First-principles data

wurtzite AlN (P63mc), interstitial H, charge -1 by r2SCAN -> H–Al distance to the 3 nearest Al neighbors 1.75 angstrom, radial force constant kr between H and each of its 3 nearest Al neighbours 2.4 eV/Å², H–N distance to the 3 nearest N neighbors 2.27 angstrom, radial force constant kr between H and each of its 3 nearest N neighbours 3.7 eV/Å², distance from H to each of its 4th through 6th closest N neighbors 2.28 angstrom, H–N stretching force constant for the 4th to 6th nearest N atoms 2.9 eV/Å²